DFT results

Zr dissolved in orthorhombic MoN (Pnma) (chemical potentials bounded by the elemental phases or spontaneous vacancy formation, competing compounds not considered) was studied in RPBE on r²SCAN geometries (remark: the same calculation in r2SCAN missed its lab check; the perfect host can distort, which makes this less sure; this route is in doubt), where its equilibrium Ea for Mo-vacancy-assisted diffusion from the ground-state site, Mo-rich equals 3.10 eV and its equilibrium activation energy Q for diffusion via Mo vacancies in the N-rich limit, measured from its lowest-energy site equals 2.66 eV.
Rh dissolved in hexagonal MoP (P-6m2) (chemical potentials bounded by the elemental phases or spontaneous vacancy formation, competing compounds not considered) was studied in DFT-r2SCAN (remark: this method missed its lab check), where its equilibrium Ea for Mo-vacancy-assisted diffusion from the ground-state site, Mo-rich equals 5.88 eV and its equilibrium activation energy Q for diffusion via Mo vacancies in the P-rich limit, measured from its lowest-energy site equals 4.46 eV.
Within PBEsol on r²SCAN geometries, dissolved W in MoC (P-6m2) (rich limits set by the pure elements or spontaneous vacancies, ignoring other compounds) (remark: the same calculation in r2SCAN missed its lab check) is found to have an equilibrium Ea for Mo-vacancy-assisted diffusion from the ground-state site, Mo-rich of 9.79 eV and an equilibrium activation energy Q for diffusion via Mo vacancies in the C-rich limit, measured from its lowest-energy site of 9.34 eV.
Si dissolved in orthorhombic CMo₂ (Pbcn) (chemical potentials bounded by the elemental phases or spontaneous vacancy formation, competing compounds not considered) was studied in RPBE on r²SCAN geometries (remark: the same calculation in r2SCAN missed its lab check), where its equilibrium Ea for Mo-vacancy-assisted diffusion from the ground-state site, Mo-rich equals 4.57 eV and its equilibrium activation energy Q for diffusion via Mo vacancies in the C-rich limit, measured from its lowest-energy site equals 4.29 eV.
Within DFT-r2SCAN, dissolved Hf in MoSi2 (I4/mmm) (rich limits set by the pure elements or spontaneous vacancies, ignoring other compounds) (remark: this method missed its lab check; may not be converged with the cell's size; this route is in doubt) is found to have an equilibrium Ea for Mo-vacancy-assisted diffusion from the ground-state site, Mo-rich of 10.34 eV and an equilibrium activation energy Q for diffusion via Mo vacancies in the Si-rich limit, measured from its lowest-energy site of 8.66 eV.